| Formula | System | Method | QTAIM atomic charge of Se in the ground state [e] | Change in Se Bader charge relative to the perfect crystal [e] |
|---|---|---|---|---|
| ZnSe | vacancy–vacancy complex (V_Se–V_Se), charge +2, atom: Se with 4 Zn at 2.38 to 2.53 Å, 4.0 Å from the defect | r2SCAN | -0.79 | 0.01 |